{"formula": "H interstitial near where Si₃N₄ meets the (1-100) face of GaN", "case": "1.3 Å into the amorphous Si3N4 from interface 2, bonded to 1 N at charge +1, bonded to 1 Si at charge -1", "xc": "TASK", "remark": "one site in one model; shallow levels aren't counted; its depth differs with its charge", "stable charge from the valence band maximum to the conduction band minimum of GaN [e]": 1}